Calculated properties

Compound	Symmetry	Method	Width of the photon-energy range with hyperbolic dispersion [eV]	Average interband ε₂ between 800 and 2500 nm
CaPdCd	Pnma	r2SCAN	0.00	34
Cu6SnGe	P-6m2	r2SCAN	0.00	28
KYCu2P2	No. 164	r2SCAN	0.33	0.38
ZrTa2Mo	No. 71	r2SCAN	0.00	35